Task: estimate the PBEsol result for CoSnF6 [I4/m] (spins alternating (101) planes) (remark: doubtful: the cells may differ in a second way, such as a distortion that only some of them made, so their differences needn't come from the stated change).
Answer: density 4.446 g/cm³

Q: What does PBEsol give for Rb2MgCaF6 [Fm-3m]?
A: The density is 3.819 g/cm³, the mean distance to the nearest neighbour is 2.227 Å, the lattice constant a is 8.470 Å and the mean distance from the Ca site to its 6 nearest neighbours is 2.228 Å.